Simulation summary

Q: What does DFT (r2SCAN) give for diffusion of the pair of substitutional As and a vacancy on Si sites along the (103)[010] symmetric tilt grain boundary in C11b MoSi2 (remark: not checked against measurements)?
A: The ΔE_m ([010]) is 1.75 eV, the ΔE_m ([-301]) is 2.38 eV, the excess migration barrier over bulk for the easiest direction is 0.84 eV and the migration barrier in the easiest direction minus the bulk's, plus the segregation energy is -0.58 eV.